- Al₁₂CoRu [Amm2, No. 38], neutral Al vacancy (next to 9 Al and 2 Ru), 28-atom cell, μi = μi(pure element): PBE formation enthalpy 0.9 eV
- GeSi5N8 [Pm], neutral Ge-on-Si antisite (site 5 of 5), 28-atom cell, from the pure elements: PET-OMat-S (machine-learned potential) formation enthalpy 2.7 eV
- Ge4S2SeTe, neutral Ge-on-Te antisite in a sheet, 32-atom cell, from the pure elements: PBE+rVV10L (remark: doubtful: it includes the strain energy of another functional's geometry) formation enthalpy 1.6 eV
- Zn₅SSe₃Te [Imm2, No. 44], neutral Se vacancy (site 2 of 3), 30-atom cell, μi = μi(pure element): PBEsol (remark: doubtful: it includes the strain energy of another functional's geometry) formation enthalpy 3.7 eV
- VFeLuO₄ [R3m, No. 160], neutral Fe vacancy, 28-atom cell, μi = μi(pure element): PBE formation enthalpy -0.6 eV
- ordered Ge₀.₁Si₀.₉ [R3m, No. 160], neutral Si vacancy (site 8 of 9), 40-site supercell, μ_Ge at the Ge-rich limit: PBEsol (remark: doubtful) formation enthalpy 3.2 eV
- Mg₂SiGeO₆ [Cm, No. 8], neutral Mg vacancy (6-fold site), 30-atom cell, μi = μi(pure element): PBEsol (remark: doubtful: it includes the strain energy of another functional's geometry) formation enthalpy 8.2 eV
- 1T-PtSe₂ [P3̄m1, No. 164], neutral Pt vacancy, 27-site supercell, μ_Pt at the Pt-rich limit: rev-vdW-DF2 (remark: doubtful: it includes the strain energy of another functional's geometry) formation enthalpy 1.9 eV
- AlGaInScN₄ [P2/m, No. 10], neutral In on the Al site, 32-atom cell, μi = μi(pure element): PET-OMat-S (machine-learned potential) formation enthalpy 3.4 eV
- Ga4SeS3 [Pm], neutral Ga interstitial, 32-atom cell, from the pure elements: PBEsol formation enthalpy 2.0 eV
- GaSb, neutral Ga on the Sb site, 32-site supercell, μ_Ga at the Ga-rich limit: PBEsol (remark: doubtful) formation enthalpy 0.5 eV
- HgBa2CuO4 [P4/mmm], neutral Cu vacancy, 32-atom cell, from the pure elements: PBEsol formation enthalpy 1.4 eV